{"compound": "S1 Te1 W1", "space_group": "R3m", "system": "2D sheet, 2 ML", "method": "r²SCAN+D3(BJ)", "remark": "doubtful", "E_vac − EF [eV]": 3.1}
{"compound": "Pt3 Se4 Te2", "space_group": "P3m1", "system": "2D sheet, 2 ML", "method": "rev-vdW-DF2", "DOS within ~0.2 eV of EF [states/eV per atom]": 0.305}